BAs doped to 10^18.45 cm⁻³ with beryllium and grown at 900 °C with the anion chemical potential a fraction 1 of the way from the anion-poor to the anion-rich limit
functional: r²SCAN
log10 hole carrier concentration (cm-3): 18.33
dopant supersaturation: -0.483 eV

Ni₂IrGa₂ in #71
functional: LDA
total magnetic moment per atom: 0.00 μB/atom